Calculated properties

Hf6CN5 (No. 12) | r2SCAN meta-GGA | calculated band gap E_g: 0.00 eV
Hf4SnSe8Te2 (No. 156) | DFT-LDA | calculated band gap E_g: 0.00 eV
FeAu2In (Pmmm), +3% uniaxial strain along [100] | BEEF-vdW | calculated band gap E_g: 0.00 eV
Pd3WSSe4 (No. 156) | HSE06 hybrid DFT | calculated band gap E_g: 0.00 eV